Calculated properties

formula	case	method	remark	result
a-Al2O3 with an OH site density of 7.2 sites/nm²	reaction MoCl5 → MoCl4* + Cl* at a full inhibitor layer of pivalic acid (bound by tBuCOOH + OH* → C5H9O2* + H2O; 3.6 per nm²), less one molecule per cell,, in-plane cell area 1.11 nm², pressure of the gas 10 Pa	transition-state theory on r2SCAN+rVV10	not checked against measurements; from a constrained structure, not a true saddle; one patch of a glass that a learned potential made; the constraint may raise the top; the slab has a lower form; with estimated vibrations	Arrhenius activation energy of the surface reaction starting from the adsorbed state at 400 °C 0.62 eV; log10 of the frequency factor for reaction of the adsorbed molecule in s⁻¹ at 400 °C 10.3; log10 of the rate constant from the adsorbed state in s⁻¹ at 400 °C 5.7; log10 of the probability of reaction per gas-surface collision at 400 °C -6.1
bare ruthenium(0001)	reaction Ru(dmpd)2 → C14H21Ru* + H* (by C-H scission; Ru(dmpd)2 = bis(2,4-dimethylpentadienyl)ruthenium) at a full inhibitor layer of (dimethylamino)trimethylsilane (bound by SiMe3(NMe2) → SiC5H14N* + ½ H2; 1.9 per nm²), less one molecule per cell,, in-plane cell area 1.57 nm², pressure of the gas 10 Pa	transition-state theory on r2SCAN+rVV10	not checked against measurements; the inhibitors move aside, over an unknown barrier; with estimated vibrations	Arrhenius activation energy of the surface reaction starting from the adsorbed state at 250 °C 0.06 eV; log10 of the frequency factor for reaction of the adsorbed molecule in s⁻¹ at 250 °C 13.1; log10 of the rate constant from the adsorbed state in s⁻¹ at 250 °C 12.5; log10 kr (reverse reaction, kr in s⁻¹) at 250 °C 6.7; log10 of the probability of reaction per gas-surface collision at 250 °C 0.0
a-SiO2 with an OH site density of 4.1 sites/nm²	reaction O-H* + Hf(NO3)4 → O-Hf(NO3)3* + HNO3 at a full inhibitor layer of bis(dimethylamino)dimethylsilane (bound by SiMe2(NMe2)2 + H* → SiC4H12N* + C2H7N; 2.1 per nm²), in-plane cell area 1.45 nm², pressure of the gas 10 Pa	transition-state theory on HSE06-D3(BJ)//r2SCAN+rVV10	not checked against measurements; from a constrained structure, not a true saddle; one patch of a glass that a learned potential made; the slab has a lower form; with estimated vibrations	Arrhenius activation energy of the surface reaction starting from the adsorbed state at 250 °C 1.00 eV; log10 of the rate constant from the adsorbed state in s⁻¹ at 250 °C 1.9; log10 of the probability of reaction per gas-surface collision at 250 °C -11.9
TiN (100), bare	reaction MoCl5 → MoCl4* + Cl* at a full inhibitor layer of bis(dimethylamino)dimethylsilane (bound by SiMe2(NMe2)2 → SiC4H12N* + C2H6N*; 1.1 per nm²), less one molecule per cell,, in-plane cell area 1.78 nm², pressure of the gas 10 Pa	transition-state theory on optB88-vdW//r2SCAN+rVV10	not checked against measurements; with estimated vibrations	Arrhenius activation energy of the surface reaction starting from the adsorbed state at 400 °C 0.81 eV; log10 of the rate constant from the adsorbed state in s⁻¹ at 400 °C 7.2; log10 kr (reverse reaction, kr in s⁻¹) at 400 °C 4.7; log10 of the forward rate per site in s⁻¹ at 400 °C, ignoring the reverse reaction 4.1
amorphous Si3N4, surface groups: 4.3 NH2/nm² + 4.3 NH/nm²	reaction N-H* + MoCl5 → N-MoCl4* + HCl at a full inhibitor layer of benzoic acid (bound by PhCOOH + NH2* → C7H5O2* + NH3; 4.3 per nm²), less one molecule per cell,, in-plane cell area 1.16 nm², pressure of the gas 10 Pa	transition-state theory on rev-vdW-DF2//r2SCAN+rVV10	not checked against measurements; its edge-sharing tetrahedra may be unusually reactive; one patch of a glass that a learned potential made; the slab has a lower form; with estimated vibrations	Arrhenius activation energy of the surface reaction starting from the adsorbed state at 400 °C 2.04 eV; log10 of the rate constant from the adsorbed state in s⁻¹ at 400 °C -4.6; log10 kr (reverse reaction, kr in s⁻¹) at 400 °C 9.0; log10 of the probability of reaction per gas-surface collision at 400 °C -17.6
bare molybdenum(110)	reaction Ru(EtCp)2 → C14H17Ru* + H* (by C-H scission; Ru(EtCp)2 = bis(ethylcyclopentadienyl)ruthenium) at a full inhibitor layer of acetic acid (bound by AcOH → C2H3O* + O* + ½ H2; 3.9 per nm²), in-plane cell area 1.54 nm², pressure of the gas 10 Pa	transition-state theory on optB88-vdW//r2SCAN+rVV10	not checked against measurements; with estimated vibrations	Arrhenius activation energy of the surface reaction starting from the adsorbed state at 250 °C 1.58 eV; log10 of the rate constant from the adsorbed state in s⁻¹ at 250 °C -2.3; log10 kr (reverse reaction, kr in s⁻¹) at 250 °C 4.2; log10 of the probability of reaction per gas-surface collision at 250 °C -10.2
bare copper(111)	reaction Ru(tmm)(CO)3 → Ru(tmm)(CO)2* + CO* (Ru(tmm)(CO)3 = tricarbonyl(trimethylenemethane)ruthenium) at a full inhibitor layer of pyridine (bound by pyridine → C5H4N* + ½ H2; 4.7 per nm²), less one molecule per cell,, in-plane cell area 1.48 nm², pressure of the gas 10 Pa	transition-state theory on optB88-vdW//r2SCAN+rVV10	not checked against measurements; an unconfirmed saddle; the inhibitors move aside, over an unknown barrier; with estimated vibrations	Arrhenius activation energy of the surface reaction starting from the adsorbed state at 250 °C 2.08 eV; log10 of the rate constant from the adsorbed state in s⁻¹ at 250 °C -7.0; log10 kr (reverse reaction, kr in s⁻¹) at 250 °C 10.3; log10 of the forward rate per site in s⁻¹ at 250 °C, ignoring the reverse reaction -14.3
bare tungsten(110)	reaction C2H3O2* + H2O → AcOH + OH* at a full inhibitor layer of acetic acid (bound by AcOH → C2H3O2* + ½ H2; 7.4 per nm²), in-plane cell area 1.48 nm², pressure of the gas 10 Pa	transition-state theory on rev-vdW-DF2//r2SCAN+rVV10	r2SCAN+rVV10 missed its lab check on layers' densities and losses; a higher saddle may lie on the way; an unconfirmed saddle; an upper limit	Arrhenius activation energy of the surface reaction starting from the adsorbed state at 250 °C 2.27 eV; log10 of the rate constant from the adsorbed state in s⁻¹ at 250 °C -10.6; log10 kr (reverse reaction, kr in s⁻¹) at 250 °C 1.7; log10 of the probability of reaction per gas-surface collision at 250 °C -25.9